{"formula": "ScHfTe4", "sg": "P2/m", "case": "sheet, 3 layers", "xc": "DFT (LDA)", "work function φ [eV]": 5.60}
{"formula": "Sr3YRhO6", "sg": "R-3c", "case": "gadolinium-on-yttrium substitution, on 1 of 4 sublattice sites", "xc": "DFT-r2SCAN", "total magnetization of the cell [μB]": 7, "maximum local spin moment [μB]": 6.909}
{"formula": "Ca3Al4Sn2", "sg": "P31m", "xc": "DFT-r2SCAN", "mean density of states in a window of roughly ±0.4 eV centred on E_F [states/eV per atom]": 0.312}
{"formula": "TaCu", "sg": "P4/nmm", "case": "(101) facet, 10.4 Å thick layer", "xc": "DFT-r2SCAN", "mean density of states in a window of roughly ±0.2 eV centred on E_F [states/eV per atom]": 0.770}